We ran r2SCAN on Zn$_4$Mg$_4$S$_7$Se [#156] and found that its effective mass of electrons is 0.22 m_e.
We ran r2SCAN on PbY$_3$B [#221] and found that its N(E) within ~0.2 eV of E$_F$ is 0.234 states/eV per atom.
We ran r2SCAN on TaSn$_2$InO$_6$ [#225] and found that its ρ is 7.615 g cm⁻³, its average nearest-neighbor distance is 2.173 Å, its lattice parameter along the a axis is 8.187 Å and its avg. NN distance at the In site (6 neighbors) is 2.119 Å.
When RuCa$_2$SbO$_6$ [#12] is calculated with r2SCAN, the volume is 12.0 Å³ per atom.
We ran PBEsol on ZrCr2B4 [Immm] (remark: doubtful: the average over energy may be far from the value at the Fermi level itself, and can even change the other way) and found that its N(E) within ~0.2 eV of E$_F$ is 0.675 states/eV per atom.
When Fe6GaIn [P4/mmm] is calculated with PBEsol, the elastic modulus C$_{13}$ is 163.8 GPa, the elastic modulus C$_{33}$ is 212.0 GPa, the elastic modulus C$_{44}$ is 128.1 GPa, the maximum local spin moment is 2.434 μB and the Hill-averaged Poisson ratio is 0.330.
When SnAg$_2$SiTe$_4$ [#1] is calculated with PBEsol, the lattice parameter along the a axis is 6.868 Å, the b-axis length is 7.033 Å, the unit cell dimension c is 9.907 Å, the ρ is 6.066 g cm⁻³, the average nearest-neighbor distance is 2.626 Å and the d$_{min}$(Te–first shell) is 2.476 Å.
When ScSiO [#12] (on the lattice of LaSiO) is calculated with r2SCAN, the calculated bandgap energy is 0.00 eV.
When MoMnSe$_3$Te [#6] is calculated with HSE06 (remark: doubtful), the total magnetic moment per atom is 0.25 μ_B/atom.
We ran PBEsol on LaO$_2$ [#225] and found that its Hill shear modulus is 23.46 GPa, its isotropic Young's modulus in the Voigt–Reuss–Hill (VRH) scheme is 66.27 GPa and its Hill-averaged Poisson ratio is 0.412.
When Co$_2$C [#162] is calculated with PBEsol, the N(E) within ~0.2 eV of E$_F$ is 1.127 states/eV per atom.
We ran PBEsol on Os$_2$Sc [#227] and found that its B$_0$ is 251 GPa.
We ran PBEsol on TiAlAuSe$_4$ [#82] and found that its E$_{onset}$ (α = 10 μm⁻¹) is 1.299 eV, its reflectance R at λ = 589 nm is 38.37 %, its real refractive index (589 nm) is 3.296, its extinction coefficient κ (λ = 589 nm) is 1.714, its real refractive index (193 nm) is 1.932 and its extinction coefficient κ (λ = 193 nm) is 1.535.
When Ag$_5$PO$_4$F$_2$ [#38] is calculated with HSE06, the volume is 14.5 Å³ per atom.
When Rb2CaCl2Br2 [I4/mmm] is calculated with r2SCAN, the calculated bandgap energy is 5.18 eV.
When GaCo$_2$Fe$_2$ [#166] is calculated with PBEsol, the elastic modulus C$_{44}$ is 77.26 GPa, the Hill-averaged Poisson ratio is 0.309, the isotropic aggregate V$_P$ is 6.039 km s⁻¹, the polycrystalline transverse sound velocity is 3.175 km s⁻¹ and the Θ$_D$ (elastic) is 472.6 K.